Simulation summary

trigonal Ni2Pd (No. 164), (10-10) face, 6.7 Å thick film; r2SCAN meta-GGA; net spin moment: 0.68 Bohr magnetons per atom
c-N4Zr3, Y on the Zr site, site fraction 1/12; WC; computed largest energy gap near the Fermi level: 0.718 eV; computed HOMO-LUMO energy gap ΔEHL: 0.000 eV [expt.: undoped N4Zr3 (cubic (c-N4Zr3), I-43d): band gap 1.6 eV]